First-principles data

| compound | symmetry | case | expt. | functional | calculated electronic band gap [eV] |
|---|---|---|---|---|---|
| trigonal PtCuAl | #164 | (11-20) facet, 6.4 Å thick | - | HSE06 | 0.00 |
| trigonal Ti2Co2NiSi4 | #164 | (11-20) facet, 7.6 Å thick | - | HSE06 | 0.00 |
| rhombohedral NiAgAl3 | #160 | (11-20) facet, 7.1 Å thick | - | HSE12s | 0.00 |
| rhombohedral BaSiF6 | #166 | - | - | HSE06 | 10.04 |
| imiterite (Ag2HgS2) | P21/c | (010) surface, 11.8 Å film | - | HSEsol | 1.61 |
| tetragonal Sc5Pt4Ga | #123 | (110) facet, 9.3 Å thick | - | HSE06 | 0.00 |
| monoclinic Na2AgTl3S6 | #12 | - | - | HSE06 | 1.02 |
| tetragonal Rb | #139 | (001) facet, 10.7 Å thick | bulk Rb (Im-3m): band gap 0 eV (a metal, no gap) | HISS | 0.00 |
| tetragonal Cu2NiSn | #129 | - | - | PBEsol | 0.00 |
| monoclinic CuAgAu2In2Al2Te8 | #5 | - | - | HSE06 | 0.72 |
| tetragonal CaPtPdGe2 | #119 | - | - | HSE06 | 0.00 |
| MgCdTe2 | I-42d | - | - | HSE06 | 2.38 |